Ag2LaSi2 [P4/mmm]; r2SCAN meta-GGA; crystal density 6.872 g cm⁻³; average nearest-neighbor distance 2.642 angstrom; a 4.247 angstrom; lattice constant c 5.503 angstrom; average Ag-site bond length (8 nearest neighbors) 2.824 angstrom
K2LiP [R3m]; r2SCAN meta-GGA; ΔHf -0.43 eV per atom